Calculated properties

When K3Gd3O5NH (Cm) is calculated with r²SCAN, the formation energy is -2.42 eV per atom. When tetragonal MoNi4Cu2Bi (I-4m2) is calculated with r²SCAN, the formation energy is 0.04 eV per atom.